{"formula": "VSnSb", "sg": "Fddd", "xc": "PBE", "lattice constant a [Å]": 5.382, "lattice constant b [Å]": 9.499, "lattice constant c [Å]": 19.05}